chalcopyrite zinc tin nitride(110) in I-42d, thickness t = 8.4 Å by r²SCAN+SOC → calculated lowest direct band-gap energy E_dir 0.682 eV